{"formula": "(31-42) twin boundary in WC-type WC", "xc": "r2SCAN", "nearest-neighbour C–C spacing (minimum) [Å]": 1.49, "minimum C-W distance [Å]": 2.06, "nearest-neighbour W–W spacing (minimum) [Å]": 2.47}
{"formula": "Σ75 (7-51)[11-2] symmetric tilt grain boundary in rock-salt TiC", "xc": "r2SCAN", "nearest-neighbour C–C spacing (minimum) [Å]": 1.37, "minimum C-Ti distance [Å]": 1.97, "nearest-neighbour Ti–Ti spacing (minimum) [Å]": 2.76}